Relaxed structures from a DFT study of these cases:
- an O vacancy with added Cl near the interface of amorphous HfO2 on amorphous SiO2
- an O vacancy near the interface of amorphous HfO2 on amorphous SiO2

They can include metastable forms and reference structures, such as a clean host or a free molecule. Learned potentials proposed many of the starting structures, and made any amorphous part.

A periodic cell (ClHf40O149Si35, charge -4, net moment 1 μB), relaxed in r2SCAN:
225
Lattice="11 0 0 0 11 0 0 0 24.3671" pbc="T T T"
O 5.294 10.239 0.044
Si 7.92 2.369 0.129
Hf 8.011 7.309 0.172
O 1.11 3.335 0.537
O 0.622 8.85 0.46
O 6.975 1.246 0.874
Hf 4.256 7.672 0.916
O 1.662 0.382 1.014
O 9.245 2.792 0.98
Hf 10.508 4.662 1.144
O 6.198 7.99 1.199
O 8.718 5.782 1.368
O 8.966 8.658 1.399
Hf 10.873 10.543 1.357
Hf 7.264 10.057 1.488
O 4.001 0.881 1.775
O 8.994 0.146 1.938
Hf 2.279 2.148 1.965
O 3.197 9.048 2.098
O 0.606 5.908 2.242
O 3.411 6.607 2.408
O 4.184 3.348 2.491
Hf 5.653 1.944 2.655
O 0.147 1.361 2.786
O 7.363 3.011 2.901
O 0.256 9.222 2.942
O 5.783 10.753 2.886
Hf 9.222 1.906 3.049
O 9.874 4.054 3.163
Hf 1.737 7.697 3.233
O 1.551 3.464 3.344
Hf 7.922 4.989 3.292
O 7.568 9.19 3.32
O 5.956 5.564 3.404
Hf 9.417 8.379 3.403
Hf 3.696 10.442 3.438
Hf 4.055 5.092 3.645
O 2.522 0.998 3.804
Hf 0.4 5.045 4.245
O 8.157 0.635 4.324
O 8.428 6.795 4.374
O 10.97 7.166 4.383
O 5.403 1.639 4.605
O 2.217 5.976 4.557
O 2.696 8.747 4.627
Hf 6.617 10.163 4.82
Hf 1.14 2.014 4.904
O 10.017 2.283 5.1
O 4.611 10.204 5.196
O 3.938 3.838 5.287
O 9.311 9.18 5.33
O 7.681 4.353 5.394
Hf 6.656 6.246 5.439
O 6.134 8.256 5.372
O 4.483 6.297 5.484
O 0.308 0.171 5.605
O 1.312 3.878 5.748
Hf 9.221 0.316 6.013
O 10.188 5.296 5.951
Hf 9.785 7.311 6.141
Hf 4.205 8.332 6.136
Hf 4.469 2.158 6.298
O 2.448 1.591 6.521
Hf 9.146 3.587 6.51
Hf 2.816 5.146 6.5
O 7.306 10.647 6.668
O 8.023 6.742 7.03
O 8.412 1.815 7.12
O 0.433 8.091 7.107
Hf 0.855 10.118 7.152
O 2.764 9.63 7.424
O 4.906 0.526 7.538
O 3.292 6.939 7.542
O 5.947 2.838 7.554
O 9.849 10.349 7.758
O 0.035 3.04 7.875
O 3.451 3.653 7.863
O 1.252 5.556 7.891
O 5.112 8.718 7.942
Hf 6.814 0.954 8.188
O 5.782 5.715 8.181
Hf 1.877 2.248 8.437
O 8.861 4.244 8.415
O 0.907 0.46 8.665
Hf 1.672 7.451 8.687
Hf 7.768 5.986 8.892
Hf 4.072 10.281 8.948
Hf 10.882 4.626 9.107
Hf 5.158 3.922 9.195
O 9.782 6.503 9.214
Hf 4.854 7.25 9.331
O 3.304 1.208 9.457
O 8.477 1.082 9.613
O 6.195 10.423 9.565
O 3.174 8.427 9.697
O 0.438 8.935 9.663
Hf 10.177 10.791 9.735
O 6.918 7.535 9.813
O 6.005 2.159 10.038
O 1.394 3.47 10.099
O 6.969 4.531 10.148
O 3.836 5.62 10.073
O 1.043 6.252 10.343
Hf 8.08 2.871 10.537
O 9.102 9.233 10.655
Hf 10.41 7.579 10.834
O 9.899 3.758 10.853
Hf 7.088 9.298 10.923
O 10.795 1.014 11.144
O 4.001 10.622 11.189
Hf 4.228 1.741 11.283
O 5.125 8.323 11.29
Hf 2.55 5.537 11.702
Hf 0.411 2.747 11.799
O 8.881 6.589 11.798
Si 4.191 9.343 12.145
Cl 4.665 4.051 12.205
O 7.413 10.741 12.242
O 2.411 1.872 12.305
O 7.865 2.353 12.387
O 0.472 7.373 12.546
O 5.446 1.371 12.827
O 2.812 8.873 12.849
Si 7.012 1.105 12.993
O 7.177 8.119 12.968
O 0.822 4.477 13.078
Si 8.329 6.978 13.228
O 5.146 9.689 13.449
O 3.253 6.219 13.488
Si 1.862 1.49 13.807
O 0.375 2.062 13.759
O 7.662 5.786 14.093
Si 0.047 7.442 14.088
O 9.445 7.729 14.142
O 1.847 10.924 14.072
Si 6.17 8.676 14.155
Si 2.197 9.391 14.256
O 7.432 0.97 14.574
Si 0.179 4.54 14.585
O 9.576 4.15 14.665
Si 4.254 6.211 14.715
O 5.4 7.377 14.682
O 0.861 8.657 14.756
O 2.862 2.139 14.896
O 4.983 4.768 14.927
O 0.329 6.12 14.957
O 7.12 9.418 15.24
Si 8.296 4.905 15.296
O 3.262 9.233 15.462
Si 7.707 10.879 15.697
O 0.772 3.844 15.937
O 7.178 3.928 15.966
Si 5.567 3.937 16.177
O 3.53 6.44 16.165
O 9.269 10.906 16.173
O 5.015 2.419 16.299
Si 3.479 1.931 16.363
O 8.775 5.926 16.474
O 3.295 0.427 16.887
O 0.399 1.345 16.852
Si 3.457 9.838 16.93
O 6.925 0.242 17.069
Si 0.989 2.846 17.174
Si 10.054 0.611 17.405
O 2.588 2.795 17.409
O 4.949 9.579 17.425
O 4.97 4.655 17.528
Si 4.335 6.156 17.535
O 5.663 7.067 17.654
O 2.504 9.088 17.995
Si 9.033 5.843 18.058
Si 6.222 10.252 18.11
O 9.2 1.776 18.168
O 8.924 4.309 18.502
O 10.402 6.587 18.48
O 7.148 8.995 18.542
O 0.3 3.291 18.582
O 10.37 10.527 18.566
O 3.309 6.574 18.707
O 7.907 6.557 18.928
Si 6.636 7.493 18.86
Si 9.75 3.048 19.018
Si 2.69 8.008 19.192
O 5.864 0.091 19.433
O 1.265 7.759 19.822
Si 10.743 7.289 19.909
Si 9.852 10.232 20.087
O 9.881 8.625 20.241
O 5.918 7.298 20.278
O 3.68 8.608 20.332
O 8.341 10.745 20.316
Si 6.912 0.426 20.62
O 9.538 2.871 20.614
O 7.08 2.022 20.685
O 10.781 0.046 21.125
O 10.524 6.202 21.079
Si 4.67 7.673 21.229
Si 8.2 2.818 21.549
O 3.821 6.374 21.656
O 7.63 4.287 21.866
O 6.299 10.884 21.99
O 5.323 8.477 22.463
Si 0.364 0.415 22.605
O 1.015 1.926 22.565
O 5.073 4.301 22.604
O 1.021 7.541 22.64
O 2.459 4.252 22.704
Si 10.657 6.599 22.672
Si 3.764 5.237 22.836
O 1.606 10.308 22.795
O 8.409 2.03 22.952
Si 6.584 4.641 23.079
O 9.369 7.425 23.113
Si 6.117 9.74 23.098
Si 1.901 2.941 23.504
O 6.739 6.162 23.48
Si 1.514 8.79 23.529
O 10.777 5.32 23.636
O 10.371 0.169 23.815
O 7.519 9.356 23.783
O 3.101 8.771 23.898
O 3.125 2.118 24.174
O 3.845 6.031 24.22
O 6.935 3.662 24.331
Hf 3.391 10.988 24.301

A periodic cell (ClHf40O149Si35, charge -1), relaxed in r2SCAN:
225
Lattice="11 0 0 0 11 0 0 0 24.3671" pbc="T T T"
O 7.019 3.711 0.065
Si 7.97 2.388 0.19
Hf 8.06 7.354 0.178
Hf 3.339 10.79 0.199
O 1.248 3.244 0.564
O 0.814 8.75 0.592
O 6.988 1.278 0.913
Hf 4.347 7.628 0.895
O 9.294 2.81 1.068
O 1.662 0.276 1.211
Hf 10.602 4.601 1.151
O 6.267 8.011 1.229
O 9.05 8.723 1.408
Hf 10.819 10.447 1.407
O 8.741 5.817 1.486
Hf 7.254 10.091 1.482
O 3.973 0.911 1.868
O 3.457 9.29 1.877
O 8.974 0.159 1.967
Hf 2.192 2.076 2.105
O 0.672 5.848 2.271
O 4.162 3.395 2.512
O 3.466 6.719 2.453
Hf 5.647 1.971 2.689
O 0.139 1.323 2.792
O 5.837 10.799 2.921
O 7.381 3.011 2.976
O 0.215 9.161 3.005
Hf 9.245 1.88 3.111
O 9.833 4.106 3.222
Hf 7.925 4.974 3.243
Hf 1.651 7.65 3.199
O 7.548 9.139 3.3
O 1.475 3.401 3.437
Hf 9.351 8.293 3.414
Hf 3.74 10.457 3.507
O 6.009 5.506 3.641
Hf 4.046 5.105 3.663
O 2.516 0.978 3.936
Hf 0.41 4.984 4.321
O 8.39 6.674 4.312
O 8.201 0.592 4.371
O 10.959 7.119 4.387
O 2.779 8.751 4.453
O 5.344 1.677 4.613
O 2.216 5.974 4.554
Hf 6.689 10.097 4.849
Hf 1.177 1.97 5.099
O 10.064 2.294 5.144
O 4.699 10.171 5.226
O 3.903 3.876 5.282
O 9.298 9.109 5.303
O 7.703 4.433 5.443
O 6.17 8.163 5.443
O 4.486 6.298 5.55
O 0.336 0.149 5.749
O 1.302 3.9 5.826
Hf 6.565 6.217 5.753
O 10.217 5.317 6.005
Hf 9.252 0.296 6.079
Hf 4.146 8.361 6.141
Hf 9.9 7.328 6.215
Hf 4.471 2.194 6.346
Hf 9.165 3.597 6.562
Hf 2.789 5.162 6.557
O 2.46 1.649 6.674
O 7.327 10.628 6.69
O 8.114 6.845 7.036
O 8.426 1.817 7.126
O 0.507 8.079 7.137
O 2.814 9.68 7.378
Hf 0.881 10.149 7.364
O 4.921 0.543 7.535
O 3.215 6.993 7.482
O 5.957 2.864 7.566
O 3.485 3.696 7.847
O 9.812 10.302 7.792
O 5.894 5.817 7.947
O 5.141 8.693 7.892
O 0.078 3.073 7.999
O 1.292 5.515 8.027
Hf 6.808 0.963 8.196
O 8.866 4.277 8.417
Hf 1.978 2.354 8.652
O 0.838 0.573 8.76
Hf 1.697 7.417 8.788
Hf 7.833 6.032 8.894
Hf 4.119 10.267 8.967
Hf 5.101 3.931 9.244
Hf 10.839 4.634 9.215
O 9.828 6.516 9.249
Hf 4.932 7.287 9.311
O 3.269 1.069 9.465
O 8.445 1.154 9.636
O 0.483 8.976 9.587
O 6.194 10.412 9.562
O 3.238 8.416 9.673
O 6.951 7.539 9.822
Hf 10.099 10.859 9.765
O 3.876 5.647 9.95
O 5.924 2.149 10.026
O 6.934 4.595 10.069
O 1.298 3.586 10.348
O 1.143 6.29 10.508
Hf 7.953 2.898 10.598
O 9.096 9.256 10.629
O 9.772 3.733 10.897
Hf 10.454 7.684 10.884
Hf 7.091 9.311 10.982
O 10.77 0.932 11.241
O 3.962 10.585 11.224
Hf 4.182 1.705 11.291
O 5.15 8.318 11.276
Hf 2.636 5.004 11.474
Hf 0.196 2.677 11.937
O 9.013 6.661 11.921
Cl 4.946 4.033 12.065
Si 4.217 9.313 12.182
O 7.419 10.829 12.17
O 2.382 2.036 12.3
O 7.781 2.4 12.45
O 0.369 7.929 12.58
O 5.384 1.363 12.853
Si 6.952 1.109 13.028
O 0.97 4.392 13.005
O 7.245 8.186 13.002
O 2.93 8.745 12.975
O 3.28 6.001 13.142
Si 8.412 7.075 13.336
O 5.227 9.726 13.413
Si 1.9 1.519 13.806
O 0.358 1.949 13.81
O 2.067 10.944 13.929
Si 0.065 7.671 14.129
O 7.706 5.894 14.183
Si 6.151 8.653 14.169
O 9.627 4.189 14.319
O 9.458 7.85 14.314
Si 2.318 9.423 14.324
Si 0.223 4.63 14.458
Si 4.197 6.111 14.454
O 5.304 7.325 14.46
O 7.396 0.891 14.577
O 4.962 4.7 14.75
O 0.41 6.212 14.705
O 2.835 2.243 14.889
O 0.968 8.758 14.907
Si 8.378 4.804 15.18
O 7.031 9.365 15.334
O 3.382 9.348 15.541
O 0.692 3.94 15.845
O 7.181 3.882 15.803
Si 7.646 10.845 15.753
O 3.406 6.378 15.868
Si 5.565 3.974 16.059
O 4.944 2.498 16.346
O 9.2 10.917 16.253
Si 3.391 2.046 16.39
O 9.108 5.516 16.435
O 3.078 0.553 16.894
O 0.286 1.468 16.858
Si 3.351 9.98 17.021
O 6.845 0.298 17.078
Si 0.878 2.981 17.124
O 5.032 4.858 17.335
Si 4.181 6.253 17.288
O 2.479 2.953 17.381
Si 9.986 0.685 17.453
O 5.325 7.382 17.49
O 4.767 9.87 17.709
Si 8.946 5.768 18.01
O 2.366 9.133 17.984
O 9.124 1.844 18.229
Si 6.154 10.415 18.215
O 7.649 6.62 18.295
O 0.149 3.492 18.487
O 3.098 6.549 18.457
O 10.232 6.579 18.536
Si 6.442 7.568 18.642
O 6.998 9.088 18.61
O 10.352 10.614 18.621
O 8.712 4.378 18.792
Si 9.673 3.126 19.071
Si 2.59 7.966 19.095
O 5.933 0.317 19.516
O 1.195 7.723 19.807
Si 10.668 7.278 19.919
O 5.881 7.149 20.104
Si 9.858 10.234 20.123
O 3.643 8.467 20.241
O 9.815 8.623 20.246
O 8.386 10.814 20.435
Si 6.979 0.55 20.706
O 9.654 2.868 20.682
O 7.166 2.137 20.826
O 10.492 6.194 21.115
Si 4.699 7.594 21.118
O 10.871 10.91 21.193
Si 8.344 2.877 21.645
O 3.894 6.315 21.695
O 7.821 4.357 22.013
O 6.308 10.981 22.05
O 5.404 8.503 22.279
Si 0.411 0.342 22.649
O 0.977 1.881 22.597
O 5.204 4.27 22.635
Si 10.678 6.576 22.684
O 1.046 7.503 22.663
O 2.595 4.125 22.769
Si 3.866 5.168 22.862
O 1.71 10.287 22.942
O 8.525 2.06 23.048
Si 6.153 9.73 23.031
Si 6.686 4.663 23.145
O 9.436 7.444 23.17
Si 1.999 2.792 23.494
O 6.776 6.192 23.564
Si 1.59 8.7 23.572
O 10.786 5.309 23.694
O 3.194 8.648 23.844
O 7.532 9.342 23.779
O 10.434 0.048 23.87
O 3.159 1.768 23.979
O 3.93 5.946 24.267
O 5.301 10.244 24.332

A periodic cell (ClHf40O149Si35, charge +1), relaxed in r2SCAN:
225
Lattice="11 0 0 0 11 0 0 0 24.3671" pbc="T T T"
O 7.042 3.6 0.123
Hf 8.021 7.333 0.141
Si 8.052 2.305 0.156
Hf 3.239 10.687 0.245
O 0.763 8.57 0.512
O 1.147 3.25 0.585
O 7.098 1.155 0.875
Hf 4.343 7.571 0.883
O 9.365 2.757 1.034
Hf 10.592 4.649 1.123
O 1.522 0.206 1.347
O 8.72 5.706 1.292
O 6.256 8.051 1.273
Hf 10.781 10.182 1.277
O 9.055 8.628 1.477
Hf 7.37 10.053 1.539
O 3.968 0.813 1.847
O 3.45 9.251 1.867
O 9.148 0.154 2.035
Hf 2.245 2.095 2.053
O 4.206 3.274 2.308
O 0.562 5.955 2.337
O 3.405 6.693 2.439
Hf 5.709 1.886 2.512
O 7.438 2.894 2.879
O 5.914 10.787 2.884
Hf 7.794 4.89 2.955
O 0.237 9.094 3.032
O 0.311 1.727 3.075
Hf 9.34 1.917 3.125
O 9.808 4.152 3.198
Hf 1.691 7.635 3.267
O 1.854 3.696 3.354
O 5.861 5.429 3.363
O 7.726 9.277 3.425
Hf 3.831 4.912 3.454
Hf 3.767 10.466 3.501
Hf 9.429 8.264 3.618
O 2.643 1.073 3.948
O 8.246 6.622 3.98
Hf 0.338 5.074 4.342
O 2.864 8.784 4.445
O 8.368 0.645 4.482
O 5.509 1.718 4.503
O 2.232 6.031 4.583
O 10.984 7.125 4.626
Hf 6.785 10.247 4.889
Hf 1.203 2.107 4.997
O 3.97 3.978 5.247
O 7.482 4.413 5.17
O 4.791 10.281 5.194
O 10.009 2.469 5.283
Hf 6.596 6.338 5.328
O 6.251 8.307 5.384
O 4.599 6.374 5.648
O 9.309 8.894 5.599
O 0.384 0.293 5.7
O 1.298 3.976 5.8
O 10.068 5.302 6.009
Hf 4.592 2.278 6.143
Hf 4.248 8.432 6.105
Hf 9.343 0.529 6.244
Hf 8.819 3.764 6.434
Hf 2.841 5.304 6.516
O 2.599 1.789 6.55
Hf 9.909 7.273 6.646
O 7.477 10.7 6.781
O 7.851 6.555 6.978
O 3.016 9.841 7.001
Hf 1.134 10.277 7.218
O 8.468 1.954 7.314
O 0.6 8.313 7.291
O 4.929 0.763 7.539
O 6.07 2.974 7.459
O 3.212 7.091 7.541
O 1.173 5.647 7.842
O 3.53 3.896 7.875
O 5.102 8.827 7.919
O 10.246 10.725 7.985
O 0.305 2.856 8.226
Hf 6.84 0.993 8.281
O 8.964 4.406 8.37
Hf 2.19 2.387 8.501
O 5.586 5.739 8.54
O 1.986 0.371 8.771
Hf 3.986 10.438 8.786
O 9.658 6.94 8.861
Hf 1.651 7.422 8.91
Hf 7.692 6.092 9.028
Hf 5.264 3.771 9.14
Hf 10.878 4.589 9.055
Hf 4.716 7.43 9.326
O 3.033 8.805 9.487
O 6.05 10.519 9.55
O 8.514 0.963 9.74
O 3.798 2.167 9.754
O 6.771 7.7 9.759
O 0.377 8.925 9.947
O 6.241 2.148 10.001
Hf 10.126 10.704 9.965
O 7.062 4.463 10.083
O 3.115 6.388 10.185
O 0.595 6.148 10.29
O 1.588 3.74 10.417
Hf 8.131 2.807 10.595
O 8.941 9.233 10.736
O 9.958 3.706 10.793
Hf 10.245 7.582 10.894
Hf 6.916 9.407 10.934
O 0.025 0.959 11.133
O 8.557 6.404 11.336
O 4.923 8.46 11.251
O 3.942 10.811 11.302
Hf 4.166 1.76 11.682
Cl 4.531 4.313 11.701
Hf 0.44 2.762 11.77
Hf 2.13 5.642 11.768
Si 4.091 9.465 12.221
O 7.264 10.853 12.226
O 0.769 7.149 12.401
O 7.979 2.389 12.463
O 2.364 1.875 12.558
O 7.085 8.051 12.807
Si 8.194 6.838 12.852
O 2.689 9.085 12.907
O 5.535 1.643 13.048
O 0.881 4.449 13
Si 7.09 1.187 13.105
O 9.569 7.632 13.298
O 3.193 6.275 13.367
O 5.139 9.681 13.474
O 0.308 2.364 13.915
O 7.729 5.731 13.893
Si 0.081 7.24 13.882
Si 1.661 1.477 14.021
Si 6.185 8.619 14.111
O 1.269 10.932 14.063
Si 1.937 9.488 14.298
Si 0.1 4.239 14.524
O 7.595 0.913 14.607
O 9.478 3.958 14.577
Si 4.179 6.198 14.627
O 5.389 7.316 14.604
O 0.733 8.482 14.649
O 0.071 5.923 14.748
O 4.798 4.689 14.752
O 2.761 1.86 15.094
O 7.263 9.32 15.097
Si 8.253 4.828 15.159
O 2.986 9.525 15.507
O 7.052 3.913 15.74
Si 7.867 10.753 15.672
O 0.729 3.871 15.983
Si 5.46 3.918 16.031
O 3.457 6.471 16.063
O 9.432 10.794 16.13
O 4.952 2.397 16.278
O 8.709 5.847 16.338
Si 3.446 1.894 16.563
O 0.446 1.359 16.867
O 7.106 0.097 17.04
Si 3.437 9.891 17.011
Si 0.97 2.883 17.236
O 5.01 9.649 17.155
O 3.28 0.469 17.271
Si 10.126 0.555 17.399
O 4.937 4.699 17.363
O 2.571 2.898 17.476
Si 4.204 6.143 17.47
O 5.431 7.152 17.721
Si 8.918 5.749 17.941
Si 6.23 10.207 18.034
O 9.214 1.689 18.137
O 2.637 8.998 18.071
O 8.819 4.21 18.379
O 10.272 6.493 18.416
O 0.236 3.301 18.615
O 7.031 8.93 18.62
O 10.45 10.474 18.563
O 3.148 6.413 18.662
O 7.743 6.438 18.755
Si 6.516 7.421 18.873
Si 9.678 3.002 18.974
Si 2.643 7.863 19.226
O 5.881 0.139 19.303
O 1.157 7.707 19.746
Si 10.642 7.205 19.825
Si 9.851 10.142 20.041
O 9.763 8.533 20.163
O 5.911 7.149 20.339
O 8.384 10.777 20.255
O 3.609 8.369 20.442
Si 6.911 0.376 20.531
O 9.464 2.846 20.575
O 7.02 1.96 20.802
O 10.441 6.131 21.033
O 10.833 10.816 21.15
Si 4.674 7.492 21.307
Si 8.189 2.767 21.573
O 3.874 6.175 21.783
O 6.272 10.666 21.819
O 7.649 4.232 21.991
O 0.987 7.482 22.53
Si 0.346 0.254 22.61
O 0.891 1.801 22.615
Si 10.626 6.539 22.598
O 5.354 8.308 22.554
O 2.517 4.035 22.797
O 5.123 4.12 22.804
O 8.504 1.992 22.985
Si 3.8 5.047 22.956
Si 6.099 9.675 23.047
O 1.664 10.226 22.956
O 9.37 7.393 23.107
Si 6.623 4.551 23.215
Si 1.869 2.74 23.529
Si 1.56 8.604 23.497
O 10.805 5.316 23.651
O 6.723 6.079 23.657
O 7.489 9.362 23.837
O 10.352 10.908 23.809
O 3.138 8.56 23.856
O 2.982 1.739 24.159
O 5.176 10.348 24.195
O 3.853 5.849 24.351

A periodic cell (ClHf40O149Si35, charge +2, net moment 1 μB), relaxed in r2SCAN:
225
Lattice="11 0 0 0 11 0 0 0 24.3671" pbc="T T T"
Hf 8.006 7.33 0.1
Si 7.975 2.312 0.182
O 6.985 3.624 0.196
Hf 3.205 10.74 0.183
O 0.628 8.627 0.397
O 1.149 3.252 0.576
Hf 4.306 7.628 0.834
O 7.022 1.169 0.912
O 9.325 2.759 1.006
Hf 10.587 4.657 1.085
Hf 10.753 10.244 1.224
O 1.523 0.228 1.252
O 8.733 5.723 1.276
O 6.229 8.049 1.259
O 9.009 8.639 1.424
Hf 7.281 10.034 1.499
O 3.929 0.838 1.811
O 3.316 9.215 1.89
O 9.083 0.131 1.987
Hf 2.207 2.09 2.033
O 0.608 5.923 2.308
O 4.166 3.311 2.361
O 3.444 6.701 2.443
Hf 5.668 1.904 2.511
O 7.41 2.914 2.884
O 0.254 9.095 2.941
O 5.816 10.764 2.86
O 0.28 1.629 2.971
Hf 7.839 4.889 2.953
Hf 9.308 1.893 3.065
O 9.82 4.155 3.157
Hf 1.727 7.666 3.246
O 5.908 5.447 3.39
O 7.665 9.276 3.383
O 1.753 3.609 3.46
Hf 3.921 4.978 3.508
Hf 9.406 8.306 3.491
Hf 3.723 10.447 3.469
O 2.58 1.02 3.88
O 8.266 6.662 3.961
Hf 0.362 5.067 4.278
O 8.293 0.64 4.399
O 5.514 1.683 4.497
O 10.967 7.138 4.528
O 2.81 8.788 4.516
O 2.242 5.992 4.601
Hf 6.696 10.287 4.82
Hf 1.157 2.001 4.95
O 10.047 2.401 5.118
O 7.594 4.461 5.19
O 4.696 10.326 5.215
O 4.013 3.951 5.272
Hf 6.63 6.377 5.295
O 6.199 8.343 5.351
O 9.378 9 5.459
O 0.373 0.195 5.645
O 4.6 6.398 5.56
O 1.375 3.912 5.806
O 10.169 5.299 5.976
Hf 9.315 0.341 6.117
Hf 4.611 2.207 6.157
Hf 4.248 8.496 6.152
Hf 8.963 3.667 6.37
Hf 9.966 7.318 6.447
O 2.612 1.673 6.472
Hf 2.973 5.309 6.535
O 7.418 10.661 6.698
O 7.954 6.703 6.879
O 8.555 1.851 7.187
O 0.651 8.184 7.19
Hf 1.025 10.18 7.201
O 2.976 9.896 7.259
O 6.164 2.95 7.38
O 5.041 0.72 7.541
O 3.348 7.115 7.523
O 0.279 3.105 7.561
O 1.333 5.659 7.788
O 10.022 10.424 7.843
O 3.591 3.778 7.89
O 5.205 8.845 7.933
Hf 6.965 0.979 8.233
O 8.978 4.362 8.271
O 5.698 5.771 8.34
Hf 2.067 2.27 8.37
O 1.154 0.497 8.752
Hf 7.762 6.077 8.839
O 9.753 6.781 8.847
Hf 10.935 4.679 8.898
Hf 1.811 7.464 8.858
Hf 4.193 10.469 8.93
Hf 5.387 3.838 9.002
Hf 4.866 7.451 9.349
O 3.573 1.542 9.59
O 3.211 8.807 9.588
O 6.25 10.48 9.573
O 8.636 1.088 9.668
O 6.938 7.622 9.797
O 0.513 8.942 9.775
Hf 10.325 10.826 9.845
O 6.222 2.186 9.927
O 1.361 3.425 9.874
O 7.126 4.53 10.012
O 3.291 6.358 10.09
O 0.782 6.21 10.207
Hf 8.16 2.855 10.586
O 9.967 3.839 10.731
Hf 10.313 7.586 10.707
O 9.124 9.313 10.689
Hf 7.111 9.36 10.987
O 10.944 1.055 11.254
O 5.086 8.393 11.323
O 4.123 10.717 11.304
Cl 4.484 4.194 11.462
Hf 4.136 1.698 11.57
Hf 0.514 2.915 11.614
O 8.834 6.534 11.626
Hf 2.309 6.06 11.841
Si 4.213 9.407 12.269
O 7.316 10.836 12.261
O 7.932 2.413 12.438
O 1.582 4.419 12.36
O 0.606 7.209 12.422
O 2.368 1.778 12.527
O 5.492 1.596 12.946
O 2.725 9.16 12.88
O 7.245 8.079 12.955
Si 7.061 1.199 13.085
Si 8.328 6.839 13.116
O 3.461 6.536 13.398
O 5.192 9.626 13.561
O 7.689 5.615 13.941
Si 1.701 1.513 14.01
O 0.495 2.691 13.979
Si 0.136 7.104 13.994
O 9.559 7.439 13.993
O 1.222 10.969 14.109
Si 6.304 8.654 14.223
Si 1.953 9.509 14.294
O 0.397 5.575 14.512
O 7.506 1.008 14.623
Si 4.324 6.306 14.726
O 0.923 8.323 14.699
O 9.403 3.865 14.798
O 4.83 4.754 14.816
O 5.595 7.344 14.82
Si 10.998 4.033 14.917
O 2.735 1.885 15.147
O 7.344 9.427 15.178
Si 8.188 4.825 15.279
O 3.021 9.611 15.48
Si 7.869 10.889 15.71
O 7.013 3.966 15.954
Si 5.41 3.964 16.124
O 3.488 6.56 16.101
O 9.441 10.984 16.115
O 4.934 2.431 16.302
O 0.519 3.825 16.407
O 8.771 5.87 16.373
Si 3.45 1.894 16.606
Si 3.494 9.899 16.991
O 7.13 0.179 17.108
O 0.51 1.275 17.093
O 5.072 9.641 17.081
O 3.344 0.467 17.305
O 4.827 4.72 17.441
Si 10.089 0.568 17.491
Si 1.001 2.774 17.549
Si 4.126 6.177 17.549
O 2.604 2.872 17.578
O 5.334 7.174 17.892
Si 8.954 5.795 17.984
Si 6.259 10.189 18.016
O 2.694 9.009 18.052
O 9.229 1.735 18.235
O 9.035 4.268 18.444
O 10.24 6.663 18.418
O 7.1 8.905 18.541
O 10.246 10.391 18.583
O 3.005 6.425 18.683
O 7.679 6.356 18.754
Si 6.535 7.436 18.917
O 0.333 3.13 18.969
Si 9.716 3.002 19.13
Si 2.612 7.914 19.239
O 5.808 0.032 19.319
O 1.113 7.886 19.757
Si 10.63 7.292 19.857
Si 9.726 10.143 20.103
O 9.694 8.542 20.307
O 6.01 7.292 20.433
O 3.614 8.364 20.448
O 8.255 10.743 20.373
Si 6.775 0.346 20.576
O 9.344 2.847 20.688
O 6.881 1.938 20.806
O 10.483 6.132 20.993
O 10.743 10.907 21.115
Si 4.683 7.503 21.318
Si 8.028 2.746 21.611
O 3.924 6.137 21.716
O 6.082 10.678 21.869
O 7.507 4.214 22.029
O 0.995 7.48 22.495
Si 0.291 0.322 22.568
O 0.846 1.862 22.578
Si 10.642 6.525 22.566
O 5.264 8.282 22.643
O 2.447 4.086 22.762
O 5.026 4.102 22.928
Si 3.735 5.081 22.941
O 1.602 10.278 22.874
O 8.336 1.956 23.009
O 9.354 7.336 23.073
Si 6.04 9.652 23.082
Si 6.53 4.55 23.282
Si 1.495 8.666 23.432
Si 1.845 2.772 23.488
O 10.824 5.303 23.618
O 6.649 6.083 23.698
O 10.309 0.001 23.781
O 3.063 8.659 23.845
O 7.472 9.351 23.785
O 2.98 1.759 24.067
O 3.728 5.951 24.296
O 5.185 10.267 24.327
